First-principles data

When GeSi2N4 (R3m) (-1.5% uniaxial strain along [0001]) is calculated with GFN1-xTB (tight binding), the volume is 9 Å³/atom.
We ran PET-OMAD-S (machine-learned potential) on Pt2ZnSn (F-43m) (at 4 GPa) and found that its volume is 16 Å³/atom.
We ran vdW-DF-cx on TiWO5 (I4mm) and found that its volume is 17 Å³/atom.
We ran PET-OMat-S (machine-learned potential) on Ti2CuAl2 (R3m) and found that its bulk modulus is 99 GPa.
We ran DFT-PBE on Fe6GeSi (P4/mmm) (+2% biaxial strain in the (001) plane) and found that its strain normal to the (001) plane is -3.237 %.
When TiCu2Al (P4/mmm) is calculated with DFT-PBE, the theoretical band gap is 0.0 eV.
When InGaN2 (P3m1) (-0.75% isotropic strain within the (0001) plane) is calculated with PET-OMAD-S (machine-learned potential), the energy relative to the unstrained cell is 1.432 meV/atom and the mean in-plane stress, positive in tension is -2.298 GPa.
We ran EAM (force field) on Mo2PtAg (Pmm2) (+1% uniaxial strain along [001]) and found that its volume is 17 Å³/atom.